DFT results

We ran DFT (r2SCAN) on BiAuCa in P63mc and found that its density of states within about 0.4 eV of the Fermi energy is 0.189 states/eV per atom. When Hf2YN3 in P-3m1 is calculated with DFT (r2SCAN), the density of states within about 0.4 eV of the Fermi energy is 0.243 states/eV per atom. When NiAgIn4 in P4/nbm (1 + 1 superlattice) is calculated with DFT (LDA), the density of states within about 0.4 eV of the Fermi energy is 0.473 states/eV per atom. We ran r2SCAN-L on In2Cd2AuRh in P4mm (superlattice with 1/1 periodicity) and found that its density of states within about 0.4 eV of the Fermi energy is 0.495 states/eV per atom. We ran r2SCAN+SOC on Mo4C3 in R-3m and found that its density of states within about 0.4 eV of the Fermi energy is 0.539 states/eV per atom. We ran DFT (PBEsol) on RhNiW in Amm2 (superlattice with 1/1 periodicity) and found that its density of states within about 0.4 eV of the Fermi energy is 0.688 states/eV per atom. We ran DFT (LDA) on AuSn in P6/mmm (superlattice with 2/2 periodicity) and found that its density of states within about 0.4 eV of the Fermi energy is 0.482 states/eV per atom. When PdNiIn2Bi in P3m1 is calculated with mBEEF, the density of states within about 0.4 eV of the Fermi energy is 0.472 states/eV per atom. When Zn2NiCoSc2 in Pmma (superlattice with 1/1 periodicity) is calculated with DFT (r2SCAN), the density of states within about 0.4 eV of the Fermi energy is 0.786 states/eV per atom. When Ga3Al3N3P2As in P1 (superlattice with 2/2 periodicity) is calculated with WC, the density of states within about 0.4 eV of the Fermi energy is 0.037 states/eV per atom. When NbSeS in P3m1 (superlattice with 3/3 periodicity) is calculated with r2SCAN+D3(BJ), the density of states within about 0.4 eV of the Fermi energy is 0.703 states/eV per atom, the arithmetic mean of the Voigt and Reuss shear moduli is 28.37 GPa, the Young's modulus E in the Hill approximation is 71.58 GPa and the Poisson's ratio (Voigt–Reuss–Hill average) is 0.262. When Ti3Te in Cmcm is calculated with hybrid DFT (HSE06), the density of states within about 0.4 eV of the Fermi energy is 0.525 states/eV per atom.